{"compound": "Sr2MnBiO6", "space_group": "C2/m", "method": "AM05", "remark": "doubtful: it includes the strain energy of another functional's geometry", "formation enthalpy [eV/atom]": -2.04}
{"compound": "CaPd4Ge2(001) slab", "space_group": "P42/mnm", "system": "7.7 Å thick film", "method": "r²SCAN", "surface energy γ [J m⁻²]": 1.37}